Computed values

Sr2CN2F2 (space group P-3m1) / PET-MAD-S 1.6 (machine-learned potential) / ΔHf: -2.42 eV/atom
Hf3NbN4 (space group I4/mmm) / PET-OMAD-S (machine-learned potential) / C44: 93.87 GPa / ν (Hill average): 0.269 / speed of sound (longitudinal, polycrystalline): 5.885 km s⁻¹ / shear sound speed (polycrystalline): 3.307 km s⁻¹ / Debye temperature derived from elastic moduli: 490.1 K
Pb5CdS5Se (space group P3m1), under uniaxial strain of +1% in the [0001] direction / HLE17 / calculated minimum direct energy gap: 1.394 eV
RbBaSrO6Cl (space group R3m) / r2SCAN / ΔHf: -1.20 eV/atom
BeHgS2 (space group P-4m2) / PBEsol / volume: 19.1 A^3/atom
CaCoSn (space group P4/nmm) / PBEsol / lowest zone-center optical phonon frequency (negative if imaginary): 70.78 cm^-1
Nb2RuAl3 (space group P63/mmc) / PBEsol / density of states N(E) averaged over approximately EF ± 0.4 eV: 0.655 states/eV per atom / shear modulus (VRH average): 94.45 GPa / Young's modulus (Voigt–Reuss–Hill average): 240.7 GPa / C11: 293.5 GPa / C12: 100.8 GPa / C13: 133.4 GPa
Mg4P6As12S (space group I-43m) / r2SCAN / theoretical density: 3.367 g/cm3 / average nearest-neighbor distance ⟨dNN⟩: 2.326 Å / lattice parameter a: 10.62 Å / average nearest-neighbor distance at the 2-coordinate As site: 2.286 Å